DFT results

| Crystal | System | Method | Remark | Result |
|---|---|---|---|---|
| nitrogen vacancy (V_N) in the vicinity of the Si3N4/GaN(1-100) interface | 6.3 Å into the GaN from interface 2, site bonded to 4 Ga | TASK | one site in one model; the same calculation in HSE06 missed its lab check | effective correlation energy U_eff at charge state 0 0.08 eV |
| interstitial oxygen near the 4H-SiC(11-20)/SiO2 interface | d = 0.6 Å from interface 1 into a-SiO2, bonding: 2 Si (q = +2), 2 Si (q = -2) | HSE06 hybrid DFT | one site in one model; the defect moves or rebonds away from this site; this method missed its lab check | effective correlation energy U_eff at charge state +1 -0.40 eV |